{"compound": "pristine Ir(111)", "system": "C atom (in C5H5; bonded to H and 2 C, and to Ir of the surface; C-C 1.43 to 1.49 Å, C-surface Ir 2.18 Å; one of 4 alike) of the adsorbed product of the step RuCp2 → Ru(C5H5)* + C5H5*, coverage 0.98 × 10¹⁴ cm⁻²", "method": "r2SCAN+rVV10", "remark": "the product may have lower forms", "C-H bond distance [Å]": 1.08, "perpendicular height above the outermost heavy atom of the adsorbate-free substrate [Å]": 2.2}
{"compound": "α-cristobalite SiO2(101) with 4.9 single silanols per nm²", "system": "C atom (in C12H16HfN; bonded to H, 2 C and Hf; one of 8 alike) of the adsorbed product of the step O-Hf(MeCp)2(OMe)* + NH3 → O-Hf(MeCp)2(NH2)* + MeOH (earlier: Hf(MeCp)2Me(OMe) binds at O-H and loses Me as CH4), coverage 0.61 per nm²", "method": "r2SCAN+rVV10", "remark": "the product may have lower forms", "C-H bond distance [Å]": 1.08, "C–C bond length [Å]": 1.42, "C-Hf bond distance [Å]": 2.53, "perpendicular height above the outermost heavy atom of the adsorbate-free substrate [Å]": 4.1}
{"compound": "amorphous Al2O3 with 7.2 OH per nm²", "system": "C atom (bonded to H, O and 2 C) of intact adsorbed AlMe2(OiPr), coverage 0.90 per nm²", "method": "r2SCAN+rVV10", "remark": "one small patch, and a learned potential made the glass; the surface is metastable, as it has a lower form; a bond of the surface opens", "C-H bond distance [Å]": 1.09, "C-O bond distance [Å]": 1.46, "C–C bond length [Å]": 1.52, "perpendicular height above the outermost heavy atom of the adsorbate-free substrate [Å]": 1.0}
{"compound": "pristine Ru(0001)", "system": "C atom (in C9H9O3Ru; bonded to 2 H and C, and to Ru of the surface) of the adsorbed product of the step Ru(dmbd)(CO)3 → C9H9O3Ru* + H* (Ru(dmbd)(CO)3 dissociates at a C-H bond of one of the diene's methyls; dmbd = 2,3-dimethylbutadiene), coverage 0.99 × 10¹⁴ cm⁻²", "method": "r2SCAN+rVV10", "remark": "the product may have lower forms", "C-H bond distance [Å]": 1.09, "C–C bond length [Å]": 1.45, "interatomic distance of the C-Ru bond (adsorbate to substrate) [Å]": 2.18, "perpendicular height above the outermost heavy atom of the adsorbate-free substrate [Å]": 2.2}
{"compound": "bare NiSi(010), in the setting Pnma, whose b is the shortest axis", "system": "C atom (in C2H5; bonded to 2 H and C, and to Si of the surface) of reacted AlEt3 (split into C4H10Al (on Ni) and C2H5 (on Si)), coverage 0.89 per nm²", "method": "r2SCAN+rVV10", "remark": "the thin slab distorts; the surface is metastable, as it has a lower form; other products may be lower", "C-H bond distance [Å]": 1.10, "C–C bond length [Å]": 1.52, "interatomic distance of the C-Si bond (adsorbate to substrate) [Å]": 1.91, "perpendicular height above the outermost heavy atom of the adsorbate-free substrate [Å]": 1.9}
{"compound": "β-Si3N4 (0001) with surface densities of 6.0 nm⁻² for NH2 and 6.0 nm⁻² for NH", "system": "C atom (in C5H13O2Si; bonded to 2 H, C and Si) of the adsorbed product of the step N-H* + Si(nPr)(OMe)3 → N-Si(nPr)(OMe)2* + MeOH, coverage 0.67 × 10¹⁴ cm⁻²", "method": "r2SCAN+rVV10", "remark": "the product may have lower forms", "C-H bond distance [Å]": 1.10, "C–C bond length [Å]": 1.53, "C-Si bond distance [Å]": 1.86, "perpendicular height above the outermost heavy atom of the adsorbate-free substrate [Å]": 2.6}
{"compound": "diamond cubic Si", "space_group": "Fd-3m", "system": "C on Si's site next to interstitial H, charge -1, C3v symmetry", "method": "PBEsol at r2SCAN's lattice", "bond length r(C–H) at the defect centre (64-site cell, one-point Brillouin-zone sampling) [Å]": 1.154}
{"compound": "clean GaAs(110) surface", "system": "C atom (in C2H5Zn; bonded to 2 H, C and Zn) of reacted ZnEt2 (split into C2H5Zn (on As) and C2H5 (on Ga)), coverage 0.74 × 10¹⁴ cm⁻²", "method": "r2SCAN+rVV10", "remark": "other products may be lower", "C-H bond distance [Å]": 1.10, "C–C bond length [Å]": 1.53, "C-Zn bond distance [Å]": 1.95, "perpendicular height above the outermost heavy atom of the adsorbate-free substrate [Å]": 2.3}
{"compound": "NH/TiN(111) (1 ML, bulk-continuation N sites)", "system": "C atom (in C3H9Si; bonded to 3 H and Si; one of 3 alike) of the adsorbed product of the step N-H* + SiMe3(NMe2) → N-SiMe3* + HNMe2, coverage 1.08 × 10¹⁴ cm⁻²", "method": "r2SCAN+rVV10", "remark": "an idealized termination; the product may have lower forms", "C-H bond distance [Å]": 1.09, "C-Si bond distance [Å]": 1.89, "perpendicular height above the outermost heavy atom of the adsorbate-free substrate [Å]": 2.7}
{"compound": "pristine Mo(110)", "system": "C atom (in C12H11Mo; bonded to H and 2 C, and to 2 Mo of the surface) of reacted Mo(C6H6)2 (split into C12H11Mo (on Mo) and H (on Mo)), coverage 0.89 × 10¹⁴ cm⁻²", "method": "r2SCAN+rVV10", "remark": "other products may be lower", "C-H bond distance [Å]": 1.14, "lower end of the C–C bond-length range [Å]": 1.44, "d_max(C–C) [Å]": 1.47, "shortest C–Mo bond length to the surface [Å]": 2.17, "longest C–Mo bond length to the surface [Å]": 2.36, "perpendicular height above the outermost heavy atom of the adsorbate-free substrate [Å]": 1.8}
{"compound": "hydroxylated monoclinic HfO2(-111), with 2.3 terminal OH and 2.3 bridging OH per nm²", "system": "C atom (bonded to H and 2 C; one of 5 alike) of intact adsorbed SiPh(OMe)3, coverage 0.76 per nm²", "method": "r2SCAN+rVV10", "C-H bond distance [Å]": 1.08, "C–C bond length [Å]": 1.39, "perpendicular height above the outermost heavy atom of the adsorbate-free substrate [Å]": 2.8}
{"compound": "clean amorphous InGaZnO4 surface", "system": "C atom (in C3H9Si; bonded to 3 H and Si; one of 3 alike) of reacted SiMe3Cl (split into C3H9Si (on O) and Cl (on Zn)), coverage 0.86 × 10¹⁴ cm⁻²", "method": "r2SCAN+rVV10", "remark": "one small patch, and a learned potential made the glass; other products may be lower", "C-H bond distance [Å]": 1.09, "C-Si bond distance [Å]": 1.85, "perpendicular height above the outermost heavy atom of the adsorbate-free substrate [Å]": 2.4}
{"compound": "bare NiAl(110)", "system": "C atom (in a molecule with no bond to the surface; bonded to H, 2 C and Ru; one of 8 alike) of intact adsorbed Ru(EtCp)2, coverage 1.08 per nm²", "method": "r2SCAN+rVV10", "C-H bond distance [Å]": 1.08, "C–C bond length [Å]": 1.43, "C-Ru bond distance [Å]": 2.19, "perpendicular height above the outermost heavy atom of the adsorbate-free substrate [Å]": 3.5}
{"compound": "gaseous tetraethoxohafnium (Hf(OEt)4)", "system": "C atom (bonded to 2 H, O and C; one of 4 alike), isolated molecule", "method": "r2SCAN+rVV10", "C-H bond distance [Å]": 1.10, "C-O bond distance [Å]": 1.40, "C–C bond length [Å]": 1.52}
{"compound": "bare RuAl(110)", "system": "C atom (in CH3S; bonded to 3 H and S) of reacted MeSH (split into CH3S (on Ru) and H (on Ru)), coverage 1.00 per nm²", "method": "r2SCAN+rVV10", "remark": "other products may be lower", "C-H bond distance [Å]": 1.09, "C-S bond distance [Å]": 1.83, "perpendicular height above the outermost heavy atom of the adsorbate-free substrate [Å]": 3.1}
{"compound": "gaseous N,N'-diisopropylacetamidine (HiPr-amd)", "system": "C atom (bonded to 3 H and C; C-C 1.52 Å; one of 2 alike), free molecule", "method": "r2SCAN+rVV10", "C-H bond distance [Å]": 1.09}
{"compound": "pristine Cu(111)", "system": "C atom (in C5H5; bonded to H and 2 C) of the adsorbed product of the step RuCp2 → Ru(C5H5)* + C5H5*, coverage 1.14 × 10¹⁴ cm⁻²", "method": "r2SCAN+rVV10", "remark": "the product may have lower forms", "C-H bond distance [Å]": 1.09, "C–C bond length [Å]": 1.42, "perpendicular height above the outermost heavy atom of the adsorbate-free substrate [Å]": 2.2}
{"compound": "gaseous trifluoroacetylacetone (enol) (Htfac)", "system": "C atom (bonded to H and 2 C), free molecule", "method": "r2SCAN+rVV10", "C-H bond distance [Å]": 1.08, "lower end of the C–C bond-length range [Å]": 1.38, "d_max(C–C) [Å]": 1.41}
{"compound": "gaseous diisopropylzinc (Zn(iPr)2)", "system": "C atom (bonded to H, 2 C and Zn; one of 2 alike), free molecule", "method": "r2SCAN+rVV10", "C-H bond distance [Å]": 1.10, "C–C bond length [Å]": 1.53, "C-Zn bond distance [Å]": 1.94}
{"compound": "hydrogen-passivated Si0.5Ge0.5(100)-2×1 surface (one H on each dimer atom)", "system": "C atom (in C5H3F6O2; bonded to H, O and 2 C) of reacted hexafluoroacetylacetone (enol) (turned into C5H3F6O2 (with H from the slab, on Si)), coverage 0.82 × 10¹⁴ cm⁻²", "method": "r2SCAN+rVV10", "remark": "one random arrangement of the alloy; other products may be lower", "C-H bond distance [Å]": 1.10, "C-O bond distance [Å]": 1.42, "lower end of the C–C bond-length range [Å]": 1.49, "d_max(C–C) [Å]": 1.53, "perpendicular height above the outermost heavy atom of the adsorbate-free substrate [Å]": 2.1}